Calculated properties

Compound  Case  Theory  Remark  Result
intermediate formed during F⁻-induced Al–O scission of the Al$_2$O$_3$ model cluster AlF$_2$(H$_2$O)-OAl(OH)$_2$(H$_2$O) in water  3 further explicit waters, etchant at 1 mol/L, a path on which the metal first binds the new group; at this point: with the bond whole and a new group other than water on the metal  ωB97M-V/SMD//B3LYP-D4  -  Wiberg bond order (WBO) of the aluminum–oxygen bond to the leaving group 0.34; intrinsic atomic orbital (IAO) charge on the Al center 1.51 e; leaving O atom charge (IAO) -0.89 e
the first transition state in the aqueous cleavage of the Al-O bond of Al(OH)2(H2O)-OAl(OH)2(H2O) (a cluster model of Al2O3) by H2O2 (keeping its O-O bond)  3 further explicit waters, etchant at 1 mol/L, a path on which the metal first binds the new group; at this point: Al-O forms  ωB97M-V/SMD//B3LYP-D4  -  Wiberg bond order (WBO) of the aluminum–oxygen bond to the leaving group 0.46; intrinsic atomic orbital (IAO) charge on the Al center 1.53 e; leaving O atom charge (IAO) -0.92 e; WBI(Al–O, forming) 0.10
aqueous [Al(OH)(H2O)4-OH2]²⁺  before any attack on the bond shown by the dash  ωB97M-V/SMD//B3LYP-D4  continuum solvation is poor at so high a charge  Wiberg bond order (WBO) of the aluminum–oxygen bond to the leaving group 0.34; intrinsic atomic orbital (IAO) charge on the Al center 1.54 e; leaving O atom charge (IAO) -0.69 e; ε$_{HOMO}$ -10.981 eV; lowest virtual orbital energy ε$_L$ (possibly a diffuse state) 0.266 eV
transition state in the aqueous cleavage of the Al-O bond of Al(OH)2(H2O)-OAl(OH)2(H2O) (a cluster model of Al2O3) by acid hydrolysis with H3O⁺  3 further explicit waters, etchant at 1 mol/L, hydrolysis; at this point: Al-O breaks  ωB97M-V/SMD//B3LYP-D4  -  Wiberg bond order (WBO) of the aluminum–oxygen bond to the leaving group 0.11; intrinsic atomic orbital (IAO) charge on the Al center 1.52 e; leaving O atom charge (IAO) -0.89 e
third transition state in the aqueous cleavage of the Al-O bond of Al(OH)2(H2O)-OSi(OH)3 (a cluster model of a silicate of Al) by H2O2 (keeping its O-O bond)  3 further explicit waters, etchant at 1 mol/L, a path on which the metal first binds the new group; at this point: H transfer  ωB97M-V/SMD//B3LYP-D4  -  Wiberg bond order (WBO) of the aluminum–oxygen bond to the leaving group 0.41; intrinsic atomic orbital (IAO) charge on the Al center 1.47 e; leaving O atom charge (IAO) -0.96 e
second intermediate in the aqueous cleavage of the Al-O bond of Al(OH)2(H2O)-OSi(OH)3 (a cluster model of a silicate of Al) by H2O2 (keeping its O-O bond)  3 further explicit waters, etchant at 1 mol/L, a path on which the metal first binds the new group; at this point: with the bond whole and a new group other than water on the metal  ωB97M-V/SMD//B3LYP-D4  -  Wiberg bond order (WBO) of the aluminum–oxygen bond to the leaving group 0.55; intrinsic atomic orbital (IAO) charge on the Al center 1.48 e; leaving O atom charge (IAO) -1.06 e
fourth transition state in the aqueous cleavage of the Al-O bond of Al(OH)2(H2O)-OSi(OH)3 (a cluster model of a silicate of Al) by H2O2 (keeping its O-O bond)  3 further explicit waters, etchant at 1 mol/L, a path on which the metal first binds the new group; at this point: Al-O breaks  ωB97M-V/SMD//B3LYP-D4  -  Wiberg bond order (WBO) of the aluminum–oxygen bond to the leaving group 0.14; intrinsic atomic orbital (IAO) charge on the Al center 1.51 e; leaving O atom charge (IAO) -0.88 e
aqueous [Al(H2O)5-OH2]³⁺  pre-attack state, target bond denoted by the dash  ωB97M-V/SMD//B3LYP-D4  continuum solvation is poor at so high a charge  Wiberg bond order (WBO) of the aluminum–oxygen bond to the leaving group 0.38; intrinsic atomic orbital (IAO) charge on the Al center 1.60 e; leaving O atom charge (IAO) -0.69 e; ε$_{HOMO}$ -13.377 eV; lowest virtual orbital energy ε$_L$ (possibly a diffuse state) 0.155 eV
first intermediate in the aqueous cleavage of the Al-O bond of Al(OH)2(H2O)-OSi(OH)3 (a cluster model of a silicate of Al) by HF2⁻  3 further explicit waters, etchant at 1 mol/L, a path on which the metal first binds the new group; at this point: with the bond whole and a new group other than water on the metal  ωB97M-V/SMD//B3LYP-D4  -  Wiberg bond order (WBO) of the aluminum–oxygen bond to the leaving group 0.61; intrinsic atomic orbital (IAO) charge on the Al center 1.60 e; leaving O atom charge (IAO) -1.07 e; Wiberg bond index of the newly formed Al–F bond 0.56
the second transition state in the aqueous cleavage of the Al-O bond of AlF2(H2O)-OAl(OH)2(H2O) (a cluster model of Al2O3) by H2O2 (keeping its O-O bond)  3 further explicit waters, etchant at 1 mol/L, a path on which the metal first binds the new group; at this point: 2 H transfers  ωB97M-V/SMD//B3LYP-D4  -  Wiberg bond order (WBO) of the aluminum–oxygen bond to the leaving group 0.42; intrinsic atomic orbital (IAO) charge on the Al center 1.56 e; leaving O atom charge (IAO) -0.90 e
first transition state in the aqueous cleavage of the Al-O bond of Al(OH)2(H2O)-OSi(OH)3 (a cluster model of a silicate of Al) by NH3  3 further explicit waters, etchant at 1 mol/L, a path on which the metal first binds the new group; at this point: Al-N forms  ωB97M-V/SMD//B3LYP-D4  -  Wiberg bond order (WBO) of the aluminum–oxygen bond to the leaving group 0.56; intrinsic atomic orbital (IAO) charge on the Al center 1.51 e; leaving O atom charge (IAO) -1.07 e; WBI(Al–N, forming) 0.10
third intermediate in the aqueous cleavage of the Al-O bond of Al(OH)2(H2O)-OSi(OH)3 (a cluster model of a silicate of Al) by two HF  3 further explicit waters, etchant at 1 mol/L, its parts already together, a path on which the metal first binds the new group; at this point: with the bond whole and a new group other than water on the metal  ωB97M-V/SMD//B3LYP-D4  -  Wiberg bond order (WBO) of the aluminum–oxygen bond to the leaving group 0.31; intrinsic atomic orbital (IAO) charge on the Al center 1.50 e; leaving O atom charge (IAO) -0.87 e
first intermediate in the aqueous cleavage of the Al-O bond of [Al(OH)3-OSi(OH)3]⁻ (a cluster model of a silicate of Al) by H2O2 (keeping its O-O bond)  3 further explicit waters, etchant at 1 mol/L, a path on which the metal first binds the new group; at this point: with the bond whole and a new group other than water on the metal  ωB97M-V/SMD//B3LYP-D4  -  Wiberg bond order (WBO) of the aluminum–oxygen bond to the leaving group 0.57; intrinsic atomic orbital (IAO) charge on the Al center 1.51 e; leaving O atom charge (IAO) -1.07 e
the third transition state in the aqueous cleavage of the Al-O bond of Al(OH)2(H2O)-OSi(OH)3 (a cluster model of a silicate of Al) by H3PO4  3 further explicit waters, etchant at 1 mol/L, a path on which the metal first binds the new group; at this point: 2 H transfers  ωB97M-V/SMD//B3LYP-D4  -  Wiberg bond order (WBO) of the aluminum–oxygen bond to the leaving group 0.40; intrinsic atomic orbital (IAO) charge on the Al center 1.51 e; leaving O atom charge (IAO) -0.98 e
second transition state in the aqueous cleavage of the Al-O bond of [Al(OH)3-OSi(OH)3]⁻ (a cluster model of a silicate of Al) by HF  3 further explicit waters, etchant at 1 mol/L, a path on which the metal first binds the new group; at this point: 2 H transfers  ωB97M-V/SMD//B3LYP-D4  -  Wiberg bond order (WBO) of the aluminum–oxygen bond to the leaving group 0.35; intrinsic atomic orbital (IAO) charge on the Al center 1.47 e; leaving O atom charge (IAO) -1.01 e
third transition state in the aqueous cleavage of the Al-O bond of [Al(OH)3-OSi(OH)3]⁻ (a cluster model of a silicate of Al) by H2O2 (keeping its O-O bond)  3 further explicit waters, etchant at 1 mol/L, a path on which the metal first binds the new group; at this point: Al-O breaks  ωB97M-V/SMD//B3LYP-D4  -  Wiberg bond order (WBO) of the aluminum–oxygen bond to the leaving group 0.15; intrinsic atomic orbital (IAO) charge on the Al center 1.47 e; leaving O atom charge (IAO) -0.88 e
first transition state in the aqueous cleavage of the Al-O bond of Al(OH)2(H2O)-OSi(OH)3 (a cluster model of a silicate of Al) by F⁻  3 further explicit waters, etchant at 1 mol/L, a path on which the metal first binds the new group; at this point: Al-F forms  ωB97M-V/SMD//B3LYP-D4  -  Wiberg bond order (WBO) of the aluminum–oxygen bond to the leaving group 0.57; intrinsic atomic orbital (IAO) charge on the Al center 1.50 e; leaving O atom charge (IAO) -1.08 e; WBI(Al–F, forming) 0.11
first transition state in the aqueous cleavage of the Al-O bond of Al(OH)2(H2O)-OSi(OH)3 (a cluster model of a silicate of Al) by H2O2 (keeping its O-O bond)  3 further explicit waters, etchant at 1 mol/L, a path on which the metal first binds the new group; at this point: Al-O forms  ωB97M-V/SMD//B3LYP-D4  -  Wiberg bond order (WBO) of the aluminum–oxygen bond to the leaving group 0.58; intrinsic atomic orbital (IAO) charge on the Al center 1.53 e; leaving O atom charge (IAO) -1.06 e; WBI(Al–O, forming) 0.11
the first intermediate in the aqueous cleavage of the Al-O bond of Al(OH)2(H2O)-OSi(OH)3 (a cluster model of a silicate of Al) by HF  3 further explicit waters, etchant at 1 mol/L, a path on which the metal first binds the new group; at this point: with the bond whole and a new group other than water on the metal  ωB97M-V/SMD//B3LYP-D4  -  Wiberg bond order (WBO) of the aluminum–oxygen bond to the leaving group 0.58; intrinsic atomic orbital (IAO) charge on the Al center 1.61 e; leaving O atom charge (IAO) -1.07 e; Wiberg bond index of the newly formed Al–F bond 0.56
the second transition state in the aqueous cleavage of the Al-O bond of AlF2(H2O)-OAl(OH)2(H2O) (a cluster model of Al2O3) by HF with H3O⁺  3 further explicit waters, etchant at 1 mol/L, its parts already together, a path on which the metal first binds the new group; at this point: Al-O breaks  ωB97M-V/SMD//B3LYP-D4  -  Wiberg bond order (WBO) of the aluminum–oxygen bond to the leaving group 0.11; intrinsic atomic orbital (IAO) charge on the Al center 1.62 e; leaving O atom charge (IAO) -0.94 e
water-solvated Al(OH)$_2$(H$_2$O)-OSi(OH)$_3$  pre-attack state, target bond denoted by the dash  ωB97M-V/SMD//B3LYP-D4  -  Wiberg bond order (WBO) of the aluminum–oxygen bond to the leaving group 0.56; intrinsic atomic orbital (IAO) charge on the Al center 1.58 e; leaving O atom charge (IAO) -1.08 e; ε$_{HOMO}$ -10.998 eV; lowest virtual orbital energy ε$_L$ (possibly a diffuse state) 0.437 eV
first activated complex formed as HCl splits the aluminum–oxygen bond of Al(OH)F(H$_2$O)-OAl(OH)$_2$(H$_2$O) (a cluster mimicking Al$_2$O$_3$) in aqueous solution  3 further explicit waters, etchant at 1 mol/L, its parts already together, a path on which the metal first binds the new group; at this point: Al-Cl forms  ωB97M-V/SMD//B3LYP-D4  -  Wiberg bond order (WBO) of the aluminum–oxygen bond to the leaving group 0.41; intrinsic atomic orbital (IAO) charge on the Al center 1.55 e; leaving O atom charge (IAO) -0.92 e; WBI(Al–Cl, forming) 0.14
the first transition state in the aqueous cleavage of the Al-O bond of [Al(OH)3-OSi(OH)3]⁻ (a cluster model of a silicate of Al) by F⁻  3 further explicit waters, etchant at 1 mol/L, a path on which the metal first binds the new group; at this point: Al-F forms  ωB97M-V/SMD//B3LYP-D4  continuum solvation is poor at so high a charge  Wiberg bond order (WBO) of the aluminum–oxygen bond to the leaving group 0.54; intrinsic atomic orbital (IAO) charge on the Al center 1.45 e; leaving O atom charge (IAO) -1.08 e; WBI(Al–F, forming) 0.19
the third transition state in the aqueous cleavage of the Al-O bond of Al(OH)2(H2O)-OAl(OH)2(H2O) (a cluster model of Al2O3) by oxalic acid  3 further explicit waters, etchant at 1 mol/L, a path on which the metal first binds the new group; at this point: Al-O breaks  ωB97M-V/SMD//B3LYP-D4  -  Wiberg bond order (WBO) of the aluminum–oxygen bond to the leaving group 0.10; intrinsic atomic orbital (IAO) charge on the Al center 1.54 e; leaving O atom charge (IAO) -0.90 e